compound	space group	system	functional	remark	result
MgO₆RhSr₂	I4/m	-	r2SCAN	not the ground state	ΔHf -2.20 eV atom⁻¹
PtNi2Cu3	Cm	(010) surface, 6.5 Å film	PBEsol	-	magnetic moment per atom 0.15 μ_B/atom
ordered PbSe₀.₅Te₀.₅	C2/m	neutral Se vacancy (V_Se) (site 1 of 2), supercell size: 36 atoms, reference: pure elements	r2SCAN	-	E_f 2.64 eV
Co₃FeNi₈	P-31m	-	MACE-MPA-0 (machine-learned potential)	-	elastic stiffness c44 79.59 GPa; Poisson's ratio (Voigt–Reuss–Hill average) 0.301; longitudinal acoustic velocity (polycrystalline average) 6.161 km/s; transverse wave speed cT in a polycrystalline solid 3.285 km/s; Debye temperature derived from elastic moduli 490.5 K
Au₃BiCa₂	P6/mmm	-	PET-OMAD-S (machine-learned potential)	-	elastic stiffness c44 20.94 GPa; Poisson's ratio (Voigt–Reuss–Hill average) 0.352
Ti5Si3	P63/mcm	Bi substituting for Ti (8-fold site), 1 in 30	LDA	doubtful: it includes the strain energy of another functional's geometry	substitution energy E_sub 4.54 eV
Ta3Nb2Fe	Cmmm	(010) surface, 13.5 Å film	r2SCAN	-	surface energy σ 2.48 J/m^2
layered perovskite F₄NiRb₂	-	-	r2SCAN	-	largest local spin magnetic moment μ_spin 1.726 Bohr magnetons
PtRhTiZn	I-4m2	-	AM05	-	D(E) averaged from about 0.2 eV below to about 0.2 eV above EF 0.344 states/eV per atom; mean magnitude of the group velocity on the Fermi surface 5.841 10⁵ m/s
Pd₄ScSn₂Y	R-3m	In replacing Sn (In_Sn), site fraction 1/8	HISS	-	D(E) averaged from about 0.4 eV below to about 0.4 eV above EF 0.348 states/eV per atom
Cd2ZnSe3	Imm2	Au substituting for Cd, 1 in 10	r2SCAN	-	lattice parameter a 4.169 Å; cell parameter along the b axis 12.63 Å; lattice parameter c 6.022 Å; avg. dopant–NN distance (4 neighbors) 2.589 Å; volume change per atom -0.846 %
Mg₁₄SnY	P-6m2	-	LDA	-	D(E) averaged from about 0.4 eV below to about 0.4 eV above EF 0.519 states/eV per atom